compound, space group, system, theory, lattice parameter a [Å], lattice parameter b [Å], unit-cell parameter c [Å], density [g/cm^3], nearest-neighbor distance averaged over all atoms [Å], distance from bismuth to the closest atom in its first coordination shell [Å]
orthorhombic In2Al2PBi3, Pmm2, -2.4% isotropic strain within the (010) plane, PBEsol, 4.364, 9.099, 6.138, 6.414, 2.600, 2.697